First-principles data

According to r²SCAN, FeSbTi (Pnma) has a shortest Fe–Sb bond length of 2.56 Å and a shortest Ti–Fe bond length of 2.57 Å.